Computed values

- orthorhombic In₃PAs₂ [Imm2, orthorhombic]: GFN1-xTB (tight binding) cell volume per atom 27.5 Å3/atom
- rhombohedral PbTiO₃ [R3m, rhombohedral]: GW (G0W0 from PBE) calculated Eg^dir 3.772 eV